Computed values

1. 2H-stacked WS2 (P63/mmc) in which chlorine substitutes for 1% of the sulfur atoms (impurity density 3.7×10²⁰ cm⁻³), bulk layered crystal, periodic array of neutral dopants, at the undoped r2SCAN+rVV10 lattice, site symmetry m: r2SCAN+rVV10 (remark: not checked against measurements; another form is close in energy, and other methods may prefer it) average distance from Cl to its nearest neighbors 2.590 angstrom, shortest Cl nearest-neighbor distance 2.487 angstrom, longest bond length around Cl 2.796 angstrom, distance of Cl from the ideal lattice position 0.27 angstrom, net magnetisation per impurity atom 1 μ_B, average distance from the original host atom to its nearest neighbors before substitution 2.409 angstrom